Y₆C₂PS₃ (C2/m, monoclinic) by r²SCAN => real part of the dielectric constant at a wavelength of 633 nm 8.6, Im(ε) at 633 nm 5.2
AgAu₅Zn (P4/mmm, tetragonal) by r²SCAN => real part of the dielectric constant at a wavelength of 633 nm -18, Im(ε) at 633 nm 4.5
NbPtCuZn (F-43m) by r²SCAN => real part of the dielectric constant at a wavelength of 633 nm -4.6, Im(ε) at 633 nm 25
UN (R-3m, rhombohedral) by r²SCAN => real part of the dielectric constant at a wavelength of 633 nm 6.6, Im(ε) at 633 nm 21
Ag₆Zn (R-3m, rhombohedral) by r²SCAN => real part of the dielectric constant at a wavelength of 633 nm -19, Im(ε) at 633 nm 1.8
CaFe₂Ga₂C (P4/mmm, tetragonal) by r²SCAN => real part of the dielectric constant at a wavelength of 633 nm 4.1, Im(ε) at 633 nm 14
Sr₃Rh₂Zn (R-3c, rhombohedral) by r²SCAN => real part of the dielectric constant at a wavelength of 633 nm -0.51, Im(ε) at 633 nm 11
HfZr5C4 (C2/m) by r²SCAN => real part of the dielectric constant at a wavelength of 633 nm -0.52, Im(ε) at 633 nm 13
Mo₂Ru₃Ga (P4/mmm, tetragonal) by r²SCAN => real part of the dielectric constant at a wavelength of 633 nm 1.6, Im(ε) at 633 nm 40
HfNb5C6 (C2/m) by r²SCAN => real part of the dielectric constant at a wavelength of 633 nm -1.8, Im(ε) at 633 nm 9.3
YHfCo₂ (P4/mmm, tetragonal) by r²SCAN => real part of the dielectric constant at a wavelength of 633 nm 8.1, Im(ε) at 633 nm 17
LaRuCuGa₂ (P4/nmm, tetragonal) by r²SCAN => real part of the dielectric constant at a wavelength of 633 nm -8.1, Im(ε) at 633 nm 17
V₄GeC₂S (P-6m2, hexagonal) by r²SCAN => real part of the dielectric constant at a wavelength of 633 nm -4.8, Im(ε) at 633 nm 16
Mg₆IrZn₅ (P2/m, monoclinic) by r²SCAN => real part of the dielectric constant at a wavelength of 633 nm -23, Im(ε) at 633 nm 22
Zn₄Ga₄Sn (C2/m, monoclinic) by r²SCAN => real part of the dielectric constant at a wavelength of 633 nm -36, Im(ε) at 633 nm 28
Ta₄NbB₆ (Cmmm, orthorhombic) by r²SCAN => real part of the dielectric constant at a wavelength of 633 nm -1.5, Im(ε) at 633 nm 21
Pd₆BiTe (P4/mmm, tetragonal) by r²SCAN => real part of the dielectric constant at a wavelength of 633 nm -5.8, Im(ε) at 633 nm 31
Zr₆AlO (R-3, rhombohedral) by r²SCAN => real part of the dielectric constant at a wavelength of 633 nm -0.63, Im(ε) at 633 nm 22
SmRu₂Si₂ (I4/mmm, tetragonal) by r²SCAN => real part of the dielectric constant at a wavelength of 633 nm 5.1, Im(ε) at 633 nm 16
Cs₂HgF (C2/m, monoclinic) by r²SCAN+rVV10 => real part of the dielectric constant at a wavelength of 633 nm 1.4, Im(ε) at 633 nm 2.1
LaPTe (Pnma, orthorhombic) by r²SCAN+rVV10 => real part of the dielectric constant at a wavelength of 633 nm 15, Im(ε) at 633 nm 8.3
MnCr₂IrO₈ (Cmmm, orthorhombic) by r²SCAN+U => real part of the dielectric constant at a wavelength of 633 nm 5.3, Im(ε) at 633 nm 6.3
NiPd₅ (P4/mmm, tetragonal) by r²SCAN => real part of the dielectric constant at a wavelength of 633 nm -17, Im(ε) at 633 nm 19
Sr2Cu4AsP3 (P-4m2) by r²SCAN => real part of the dielectric constant at a wavelength of 633 nm 2.4, Im(ε) at 633 nm 4.1